Within a fit to the RPA's screening (on r²SCAN's bands), WTeO6 (R-3) is found to have an inverse range of the screening of 1.39 Å⁻¹.
calcium hafnium oxide (R3c) was studied in a fit to the RPA's screening (on r²SCAN's bands), where its inverse range of the screening equals 1.45 Å⁻¹.
Ta2InBiY2O12 (P2/c) was studied in a fit to the RPA's screening (on r²SCAN's bands), where its inverse range of the screening equals 1.41 Å⁻¹.